Computed values

the reaction CH3CH2OH* → CH3CH2O* + H* on Rh(111) precovered with 3.0 CH2CHCH2 per nm², 1.01 nm² cell
functional: r²SCAN+rVV10//rev-vdW-DF2
remark: the same calculation in rev-vdW-DF2 missed its lab check on clean surfaces' barriers; the slab's lower magnetic state isn't used; it binds differently on the clean surface
ΔEa,app (covered − clean), with gas-phase reference states: 0.01 eV

reaction MoCp(CO)2(NO)* + H* → Mo(CO)2(NO)* + CpH* on Mo(321) precovered with 10.8 H per nm², surface cell area 1.67 nm²
functional: optB88-vdW//rev-vdW-DF2
remark: the same calculation in rev-vdW-DF2 missed its lab check on clean surfaces' barriers; the layer rearranges into a higher form than its reference, and a lower one may exist; only an estimate, as no saddle converged; the clean surface's cell may differ in width; the clean surface's value is doubtful; further bonds break past the saddle
ΔEa,app (covered − clean), with gas-phase reference states: 3.39 eV